| formula | case | method | remark | surface energy (mean of both faces, relative to the crystal and free NH3 and H2O at 0 K) [J m⁻²] | relative energy (references: monoclinic P21/c bulk, free NH3 and free H2O, 0 K) [meV per cation] | energy of the parent bulk crystal relative to the bulk monoclinic (P21/c) phase [meV per cation] | reaction energy relative to the bare film per O replaced by NH, with NH3 consumed and H2O released (negative if favorable) [eV] |
|---|---|---|---|---|---|---|---|
| polar o-phase (Pca21) HfO2 (100) film with 6 layers of metal ions and vacuum on both sides | polar axis c, with 1 × (O replaced by NH) on each face per 25 Å² cell | r2SCAN+rVV10 | not checked against measurements | 2.63 | 735.8 | 44.8 | 1.013 |